Nb₂VMn₃Al₆ (Imm2, orthorhombic) by HISS => ΔE_mix vs. F4̄3m VMnAl₂ and F4̄3m NbMnAl₂ 3.729 meV atom⁻¹
NbV₂Mn₃Al₆ (Imm2, orthorhombic) by SCAN+rVV10 => ΔE_mix vs. F4̄3m VMnAl₂ and F4̄3m NbMnAl₂ 4.117 meV atom⁻¹